First-principles data

## Pd₂Si in P6̄2m
DFT (PBE) results
density of states within about 0.4 eV of the Fermi level: 0.224 states/eV per atom

## Mo₆GaSb in Pm3̄, neutral Mo antisite on the Ga site, cell size N_atoms = 32
DFT (PBEsol) results
density of states within about 0.4 eV of the Fermi level: 0.624 states/eV per atom

## Li₂Mg in Cmcm
PBE+D3(BJ) results
density of states within about 0.4 eV of the Fermi level: 0.483 states/eV per atom

## NbWMoSi₆ in Fmm2, neutral interstitial O, cell size N_atoms = 27
DFT (PBE) results
density of states within about 0.4 eV of the Fermi level: 0.259 states/eV per atom

## ZrTa₂C₃ in P3̄m1, neutral vacancy on the Ta sublattice, cell size N_atoms = 24
r2SCAN+SOC results
density of states within about 0.4 eV of the Fermi level: 0.230 states/eV per atom

## Ga2NP in R3m, neutral N-on-P antisite, 28-atom cell
DFT (PBEsol) results
density of states within about 0.4 eV of the Fermi level: 0.056 states/eV per atom

## Co₃PtSi₄ in R3
DFT (PBEsol) results
density of states within about 0.4 eV of the Fermi level: 0.363 states/eV per atom

## ordered Zr₀.₂₅Ti₀.₇₅Si₂ in Amm2, Ge incorporated on the Si sublattice (next to 2 Si and 4 Ti), 4.17% Ge doping
DFT (PBEsol) results
density of states within about 0.4 eV of the Fermi level: 0.289 states/eV per atom

## ZrTi₂N₃ in C2/m, Bi incorporated on the Ti sublattice, site fraction 1/10
RPBE results
density of states within about 0.4 eV of the Fermi level: 0.402 states/eV per atom

## GaAlNAs in R3m
BLYP results
density of states within about 0.4 eV of the Fermi level: 0.144 states/eV per atom

## W₂Mo₂Se₃Te₅ in Pm, Sb incorporated on the Te sublattice (site 3 of 5), 20% Sb doping
r2SCAN+D3(BJ) results
density of states within about 0.4 eV of the Fermi level: 0.350 states/eV per atom

## TiNbAl₆ in C2/m
SCAN results
density of states within about 0.4 eV of the Fermi level: 0.310 states/eV per atom

## Si₄Ge₃C in P4̄3m
DFT (PBEsol) results
density of states within about 0.4 eV of the Fermi level: 0.105 states/eV per atom
shear modulus (Hill average): 64.71 GPa
Young's modulus (Hill average): 159.6 GPa
energy of mixing from SiGe and SiC in the F-43m structure: 257.5 meV/atom
Poisson's ratio (Hill average): 0.233
Vickers hardness (empirical estimate): 9.772 GPa

## CoPtSi₂ in Pmc2₁, Mn incorporated on the Co sublattice, site fraction 1/8
DFT (PBE) results
density of states within about 0.4 eV of the Fermi level: 0.302 states/eV per atom
spin polarisation near the Fermi level: -10.04 %
net spin moment of the cell: 1.065 μB
largest spin moment on one atom: 0.984 μB

## Ti₃MoCN₃ in Amm2
DFT (PBEsol) results
density of states within about 0.4 eV of the Fermi level: 0.358 states/eV per atom

## HfZrFe4 in P-6m2, neutral Fe vacancy (site 3 of 3), 36-atom cell
DFT (PBEsol) results
density of states within about 0.4 eV of the Fermi level: 0.992 states/eV per atom
spin polarisation near the Fermi level: -10.44 %
net spin moment of the cell: 31.93 μB
largest spin moment on one atom: 1.956 μB